Computed values

Experimentally, unstrained NiMn (L1_0, P4/mmm) has a band gap of 0 eV (a metal, no gap).
Q: What does LDA+SOC give for B2 NiMn (Pm-3m) (on the lattice of NiTi)?
A: The calculated band gap is 0.00 eV.